Formula & Symmetry & Method & Result \\
\hline
Sr2AuSb & Fm-3m & AM05 & mean atomic volume 29.7 Å³ per atom \\
MoWCSi & Pmm2, orthorhombic & MS0 & density of states N(E) averaged over approximately E$_{F}$ ± 0.2 eV 0.451 states/eV per atom; avg. Fermi velocity v$_{F}$ 4.006 10⁵ m/s \\